[DFT (PBEsol)] Al2NP in No. 156, (11-20)-oriented surface, 6.9 Å film: electron affinity = 3.82 eV